Au2InSn [Cm]
functional: BEEF-vdW
density of states N(E) averaged over approximately E_F ± 0.4 eV: 0.407 states/eV per atom

Y3ScO6 [R-3, No. 148], at 8 GPa
functional: HSE06
volume: 13 Å³/atom